{"compound": "Mg₂Pb₅S₅Se₂", "space_group": "Cm, #8", "system": "chlorine incorporated on the sulfur sublattice (site 5 of 5), 1/15 substitution", "method": "optB88-vdW", "remark": "doubtful: it includes the strain energy of another functional's geometry", "energy of substitution [eV]": -0.28}
{"compound": "Al₆AuPd₅ (001)", "space_group": "P2/m, #10", "system": "13.0 Å thin film", "method": "PET-OMAD-S (machine-learned potential)", "specific surface energy [J/m^2]": 1.21}
{"compound": "Al₂GaRu₃ (010)", "space_group": "Cmmm, #65", "system": "19.0 Å thin film", "method": "r²SCAN+SOC", "density of states N(E) averaged over approximately EF ± 0.2 eV [states/eV per atom]": 0.866}
{"compound": "MoRh₂Zr₃", "space_group": "P3̄m1, #164", "system": "palladium incorporated on the rhodium sublattice (site 1 of 3), 1/12 substitution", "method": "HSE", "energy of substitution [eV]": 0.86}
{"compound": "AlNV₂", "space_group": "R3̄m, #166", "system": "neutral antisite vanadium on the aluminum sublattice, 28-atom supercell", "method": "HSE", "density of states N(E) averaged over approximately EF ± 0.4 eV [states/eV per atom]": 0.581}
{"compound": "Ag₄Zr", "system": "(110) film, slab thickness ca. 14 Å, Miller indices {210} in the underlying cubic lattice, Au substitution at the outermost Ag positions", "method": "vdW-DF-cx", "density of states N(E) averaged over approximately EF ± 0.2 eV [states/eV per atom]": 0.425}
{"compound": "SrCo3Rh2P2", "space_group": "Cm", "method": "GGA-PBEsol", "bulk modulus K [GPa]": 157}
{"compound": "Co₅Ga₄Mn (101)", "space_group": "P4/mmm, #123", "system": "11.1 Å thin film", "method": "MACE-MPA-0 (machine-learned potential)", "specific surface energy [J/m^2]": 2.25}